We ran r2SCAN+rVV10 on Li2BaSiS4 (I-42m, tetragonal) and found that its net magnetic moment is 0.0 μB/atom.